Calculated properties

| compound | space group | case | theory | remark | result |
|---|---|---|---|---|---|
| dissociative electron attachment to gas-phase PtF producing Pt⁻ and F | - | - | ωB97M-V//ωB97X-D3(BJ) | not checked against measurements; unsure, as CCSD(T) disagrees | minimum energy thermochemically required for the reaction at 0 K 1.87 eV |
| Hf-site co-substituted SrHfO3 perovskite (1 Al + 1 Nb, 8-f.u. cell) | - | lowest arrangement found, stress-free, space group P-1 | r2SCAN+rVV10 | not checked against measurements | mean Sr–X distance (X = bonded atom) 2.713 angstrom; shortest Sr bond length 2.492 angstrom; ECN of Sr 9.2; largest strontium shift from the ideal position 0.16 angstrom; mean Hf–X distance (X = bonded atom) 2.068 angstrom; shortest Hf bond length 2.046 angstrom |
| the gas-phase reaction Ru(EtCp)(dmpd) + C6H5OH → Ru(OC6H5)(EtCp) + Hdmpd | - | second reactant: a molecular model of a phenolic hydroxyl; surface modeled: an oxidised carbon mask, or a resist; Hdmpd: 2,4-dimethyl-1,3-pentadiene, dmpd: 2,4-dimethylpentadienyl | ωB97M-V//ωB97X-D3(BJ) | not checked against measurements; the saddle lies below the separated products; part of the path wasn't followed, so the barrier may be higher | Δ‡H at 298 K (singlet PES, referenced to separated reactants) 68.3 kJ/mol |
| InGaZnO4 (R3m) doped with niobium to 7.7×10²⁰ atoms/cm³ (6.25% of the zinc sites) | - | crystal with Ga and Zn in separate layers, periodic array of neutral dopants, at the undoped r2SCAN lattice, site symmetry 3m | DFT (r2SCAN) | not checked against measurements | mean radius R1 of the first coordination shell of Nb 2.051 angstrom; minimum nearest-neighbor bond length d_min of Nb 1.985 angstrom; longest Nb nearest-neighbor bond length 2.253 angstrom; displacement of the Nb atom from its ideal lattice site 0.09 angstrom; total magnetic moment per dopant 1.48 Bohr magnetons; average bond length of the replaced host atom before doping 1.987 angstrom |
| a vacancy of O at the 180° domain wall on (010) in polar orthorhombic (Pca21) Hf0.5Zr0.5O2 | - | with the tetragonal pattern reversed and the polar layers in register, which is locally Pbca, cations ordered in planes that alternate along c, at +1% biaxial strain across the polar axis, charge 0, defect at (0.25, 0.25, 0.25) of the non-polar parent's cell, 4-fold O site, one defect per 53 Å² of wall | PBEsol on r2SCAN+rVV10 geometries | not checked against measurements | binding energy of the defect to the domain wall, positive for attraction 0.016 eV; energy difference between the two domains (absolute value) 0.023 eV |
| amorphous InGaZnO4 (cooled at 270 K/ps) | - | O atom (bonded to 4 Zn; 3.91 Å from the defect) at interstitial H (charge +1; as a hydroxyl; nearest metals Zn at 2.4 Å, In at 2.6 Å, Ga at 2.6 Å, In at 2.8 Å and In at 2.9 Å) | DFT (r2SCAN) | such values missed their lab check; a learned potential made the glass | ¹⁷O quadrupole coupling C_Q (eQV_zz/h) 2.44 MHz; η (EFG) 0.68 |
| thermal ALD, film: Al3Ti, starting surface: Al3Ti(110), Al-terminated, pulse sequence: TiF4, AlH(CH3)2 | - | doses: 10 Pa for 2 s then 100 Pa for 10 s, with 5 s purges | a mean-field microkinetic model on RPBE//rev-vdW-DF2 (worse than guessing on published processes) | this model missed its lab check; saturation is unsure, as dense layers rebuild the surface; the cycles deposit an excess of the co-reactant's metal, off the film's composition; the co-reactant alone keeps depositing its own metal; the outcome rests on a by-product's vapour pressure, which is very unsure | net Al growth per cycle at 200 °C 11000 atoms/nm²; net Ti growth per cycle at 200 °C 1.5 atoms/nm² |
| a-In-Zn-O (cation ratio In:Zn = 5:1) | - | 10 non-hydroxyl O atoms (those within 4 Å of the defect) at interstitial H (charge +1; as a hydroxyl; nearest metals In at 2.4 Å, In at 2.5 Å, In at 2.6 Å, In at 2.8 Å and In at 3.3 Å) | DFT (r2SCAN) | not checked against measurements; a learned potential made the glass; without the cell's charged background, about 0.2 eV higher per unit of positive charge | mean O 1s binding energy shift in the initial-state approximation, relative to the same atoms without the defect 0.07 eV |
| Mo(C6H6)2 on clean Mo(110) | - | coverage 0.89 per nm², reacted: split into MoC12H11 (on Mo) and H (on Mo), 3 Mo-C and 2 C-H bonds opened and 1 Mo-H bond formed | vdW-DF2 | the same calculation in r2SCAN+rVV10 missed its lab check; other products may be lower | reactive adsorption energy relative to the gas-phase molecule (negative = exothermic) -2.08 eV |
| the gas-phase dissociative ionization e⁻ + CoCp(CNMe) → CoCp⁺ + CNMe + 2 e⁻ | - | CNMe: methyl isocyanide | PBE0-D3(BJ)//ωB97X-D3(BJ) | not checked against measurements | minimum energy thermochemically required for the reaction at 0 K 8.77 eV |
| gas-phase reaction AsPhCl2 → AsCl2 + Ph | - | - | ωB97M(2)//PBE0-D3(BJ) | not checked against measurements | DH_298 (bond dissociation enthalpy) 312.0 kJ/mol |
| B2 ruthenium aluminide | - | Zr dopant on an Al site | RPBE | not checked against measurements | diagonal component of the isotropic elastic dipole tensor, P11 = P22 = P33 (positive for lattice expansion) 10.4 eV |
| 4-formula-unit SrTiO3 perovskite supercell with 1 La substituted for Sr and 1 Al for Ti | - | lowest arrangement found, (110) film clamped to the lattice of SrRuO3, space group P1, pseudocubic axes a ≤ b | DFT-LDA | not checked against measurements; functionals disagree on how polar it is; for one orientation of the dopants; the cell is polar, so this may be a frozen ferroelectric's response; omits the quantum motion that keeps real SrTiO3 non-polar; includes local shifts around the defects | P_ionic from formal oxidation states 1.9 μC/cm2 |
| Ru (0001), bare | - | HfCl4 adsorbed on a full inhibitor layer of benzenethiol (bound by PhSH → C6H5* + S* + ½ H2; 1.9 per nm²), 1.57 nm² cell | optB88-vdW//r2SCAN+rVV10 | not checked against measurements; the inhibitors move aside, over an unknown barrier | molecular E_ads, negative for exothermic adsorption -0.79 eV |
| oxygen vacancy (V_O) in the vicinity of the Al2O3/Si(001) interface | - | 6.7 Å into the amorphous Al2O3 from interface 1, the upper (001) face of Si against Al2O3, at a site bonded to 3 Al | TASK | one site in one model; includes a wider rearrangement of the stack; not converged with the cell's size; a lower structure may be missing; the same calculation in HSE06 missed its lab check | disproportionation energy U_eff for 2 D^q → D^(q+1) + D^(q−1), q = +1 0.10 eV |
| the gas-phase ion-pair formation e⁻ + SiF3(NH2) → SiF2(NH2)⁺ + F⁻ + e⁻ | - | - | CCSD(T)//ωB97X-D3(BJ) | not checked against measurements | minimum energy thermochemically required for the reaction at 0 K 11.27 eV |
| GaAs (F-43m) with Si on 1.56% of the As sites (3.4×10²⁰ cm⁻³) | - | periodic array of neutral dopants, at the undoped r2SCAN lattice, no spin-orbit coupling | LAK on r2SCAN geometries | the same calculation in HSE06 missed its lab check | absorption-edge blueshift of the pristine host in the rigid-band approximation (RBA) at equivalent hole doping 0.281 eV; optical m* (undoped host, RBA, same hole density p) 0.410 m₀; unscreened plasma energy Ep for an equal density of holes in the frozen band structure of the undoped crystal 1.07 eV |
| protonolysis reaction ScCl3 + CH3CH(CH3)OH → Sc(CH3CH(CH3)O)Cl2 + HCl in the gas phase | - | - | collision-limit rate theory on PW6B95-D3(BJ)//ωB97X-D3(BJ) | the same calculation in ωB97M-V missed its lab check on rates; no saddle was found, and the real rate may be far lower; the pair may be trapped as a complex | log10 k∞ at 100 °C (upper limit, k∞ in cm³ molecule⁻¹ s⁻¹) -11.5; log10 k∞ at 200 °C (upper limit, k∞ in cm³ molecule⁻¹ s⁻¹) -11.3; log10 k∞ at 300 °C (upper limit, k∞ in cm³ molecule⁻¹ s⁻¹) -11.1; log10 k∞ at 400 °C (upper limit, k∞ in cm³ molecule⁻¹ s⁻¹) -11.0 |
| LaSn2 | Cmmm, no. 65 | r2SCAN structure, axes a < c < b | hybrid DFT (HSE06) | - | Sharvin conductance per unit area through the (001) plane 0.378 ×10¹⁵ S/m²; Sharvin conductance per unit area through the (100) plane 0.441 ×10¹⁵ S/m²; Sharvin conductance per unit area through the (010) plane 0.293 ×10¹⁵ S/m²; Sharvin conductance per unit area through the (110) plane 0.432 ×10¹⁵ S/m²; Sharvin conductance per unit area through the (101) plane 0.400 ×10¹⁵ S/m²; Sharvin conductance per unit area through the (011) plane 0.375 ×10¹⁵ S/m² |
| gaseous trimethoxy(methyl)silane (SiMe(OMe)3) | - | C atom (bonded to 3 H and Si), isolated molecule | r2SCAN+rVV10 | - | d(C–H) 1.09 angstrom; d(C–Si) 1.85 angstrom |
| gas-phase oxidative addition Pt(CH3)2(cod) + SiH4 → PtH(SiH3)(CH3)2(cod) | - | cod: 1,5-cyclooctadiene | ωB97M-V//ωB97X-D3(BJ) | this method missed its lab check on activation energies | Δ‡H at 298 K (singlet PES, referenced to separated reactants) 57.8 kJ/mol |
| α-cristobalite SiO2(101) slab terminated by 2.4 Me3SiO and 2.4 OH groups per nm² of surface | - | O atom (in O3; bonded to O, and to Si of the surface) of reacted O3 (turned into CH3O3 (with CH3 from the slab, on Si)), coverage 0.61 per nm² | r2SCAN ΔSCF on r2SCAN+rVV10 geometries | not checked against measurements; one of several forms of this termination; other products may be lower | initial-state term of ΔEB(O 1s) relative to O bonded to O in gaseous O3 -2.21 eV |
| Si (silicon) | - | In substitutional neighboring a Sn substitutional, charge 0, spin 1/2, about C3v symmetry, nucleus: Si with 4 Si at 2.35 to 2.36 Å, 3.76 Å from the atom with the most spin, mean of 3 alike | DD-PBE0 on HSE06 geometries | - | spin-up minus spin-down electron count in the atom's Voronoi cell 0.029 electrons |
| the aqueous cleavage of the Hf-N bond of Hf(NH2)3-NHHf(NH2)3 (a cluster model of a nitrogen-rich nitride of Hf) by F⁻ | - | 3 further explicit waters, etchant at 1 mol/L, an alternative to the lowest path found, a path on which the metal first binds the new group | r2SCAN-D4/SMD//B3LYP-D4 | this method missed its lab check; the metal has fewer neighbors than in many solids, so may react far more easily than its film; the metal may hold too few waters; ωB97M-V's barriers on metals are below measured ones; forms with a further bridge, which can be much lower, were left out | activation free energy at 25 °C (largest rise from the reactants or any earlier minimum) 28.3 kJ/mol |